Computed values

Crystal, Symmetry, Case, Functional, D(E) averaged from about 0.4 eV below to about 0.4 eV above EF [states/eV per atom]
Mg12RhIn3, "P4/mmm, #123", "Tl_{In} (site 2 of 2), 1/6 substitution", TM, 0.440